alpha-Al₂O₃, Ge atom occupying an Al lattice site paired with a Mg atom occupying an Al lattice site, charge -1, spin 1/2, about C3 symmetry, nucleus: Al with 6 O at 1.84 to 1.99 Å, 3.5 Å from the atom with the most spin, mean of 3 alike
functional: r2SCAN on HSE06 geometries
remark: this charge is never the stable one
²⁷Al nuclear quadrupole coupling constant (NQCC): 2.18 MHz
∫(ρ↑ − ρ↓) dV over the atom's Voronoi cell: 0.002 electrons

w-AlN, B atom occupying an Al lattice site paired with a Ga atom occupying an Al lattice site, charge +1, spin 1/2, about C1 symmetry, nucleus: Al with 4 N at 1.86 to 1.88 Å, 1.88 Å from the atom with the most spin, the higher in isotropic coupling's size of 2 such
functional: DD-PBE0 on HSE06 geometries
remark: the sign means little, as η is near 1
²⁷Al nuclear quadrupole coupling constant (NQCC): -3.45 MHz